Calculated properties

| Formula | Symmetry | System | Method | Remark | Result |
|---|---|---|---|---|---|
| Ge7Si3 | Cm | In substituting for Si (site 3 of 3), 1 in 9 | vdW-DF2 | doubtful: it includes the strain energy of another functional's geometry | substitution energy 0.6 eV |
| C2Si3 | No. 8 | - | GGA-PBE | - | density of states within about 0.4 eV of the Fermi level 0.207 states/eV per atom |
| TiCoNi2Si2 | Pmc21 | - | PET-OMat-S (machine-learned potential) | - | volume 12 Å³ per atom |
| CsRbTl2Cl6 | No. 216 | - | r²SCAN | doubtful: the cell and its end members may not have kept one structure | energy of mixing from CsTlCl3 and RbTlCl3 in the Fm-3m structure 0.169 meV/atom |